First-principles data

optB88-vdW gives Si2CSn [Fmm2, No. 42] (+1.2% isotropic strain within the (001) plane) a strain energy of 3.151 meV per atom and an average in-plane normal stress (+ tensile, − compressive) of 2.139 GPa.